With TM, we obtain for a Sb$_{\mathrm{Si}}$ center in a sheet of silicon ditelluride (site fraction 1/8) (remark: doubtful) a work function of 4.80 eV.
Calculations on Ti5In (space group Amm2) with DFT (LDA) (remark: doubtful: it includes the strain energy of another functional's geometry) yield an energy of formation of -0.04 eV/atom.
Calculations on the (100) face of FeNi$_{5}$Ga$_{2}$ (space group I4/mmm) (9.2 Å slab) with DFT (r2SCAN) yield a work function of 4.67 eV.
Calculations on the (100) surface of CuInTe2 (space group Pmn21) (6.6 Å film) with GW (G0W0@PBE) yield a calculated band gap of 1.27 eV. In experiments on bulk CuInTe2 (chalcopyrite, I-42d), the band gap is 0.95 eV (298 K).
Calculations on a Nb$_{\mathrm{Al}}$ center (11-fold site) in Cu$_{2}$Al$_{3}$ (space group P$\bar{3}$m1) (site fraction 1/18) with DFT (PBEsol) (remark: doubtful) yield a substitution energy of 0.85 eV.
Calculations on the (11$\bar{2}$0) face of LaPtPdIn (space group R3m) (9.2 Å slab) with hybrid DFT (HSE06) (remark: doubtful: it includes the strain energy of another functional's geometry) yield a surface energy of 1.11 J/m2.
Calculations on Ba2Pd6BSb (space group C2/m) with HSE12s (remark: doubtful: the average over energy may be far from the value at the Fermi level itself, and can even change the other way) yield a density of states within about 0.4 eV of the Fermi level of 0.393 states/eV per atom.
With PET-MAD-S 1.6 (machine-learned potential), we obtain for Ag3Cu4 (space group I4mm) an elastic constant C44 of 64.33 GPa and a Poisson's ratio (Hill average) of 0.344.
With optPBE-vdW, we obtain for an Al$_{\mathrm{Sn}}$ center in half-Heusler TaCoSn (space group F$\bar{4}$3m) (site fraction 1/8) (remark: doubtful) a net spin moment of the cell of 0.280 μB and a largest spin moment on one atom of 0.029 μB.
Calculations on a H$_{\mathrm{i}}^{0}$ center in MnPd$_{2}$Au (space group P4/mmm) (calculated in a cell of 32 atoms) with PBEsol+DMFT yield a largest lasting moment of a d shell in the paramagnet of 4.130 μB and a largest instantaneous moment of a d shell of 4.204 μB.
Calculations on the (110) surface of ZrIrNiAl (space group F-43m) (6.6 Å film) with PET-OMat-S (machine-learned potential) yield a surface energy of 1.52 J/m2.
With DFT (PBEsol), we obtain for In$_{5}$Sb$_{3}$S$_{3}$ (space group Pmm2) a reflectance at 589 nm of 36.66 %, a refractive index at 589 nm of 3.747, an extinction coefficient at 589 nm of 1.063, a refractive index at 193 nm of 1.051 and an extinction coefficient at 193 nm of 1.808.